Ta₂ZrHfSi₂ (I4mm) / r²SCAN / imaginary part of the interband dielectric function at 3 eV 14 / imaginary part of the interband dielectric function at 5 eV 11